1. KNaLa₂Ti₄O₁₂ (space group Imm2): PBE0 (remark: doubtful: it includes the strain energy of another functional's geometry) ΔE_mix vs. Amm2 KLaTi₂O₆ and Amm2 NaLaTi₂O₆ 1.076 meV atom⁻¹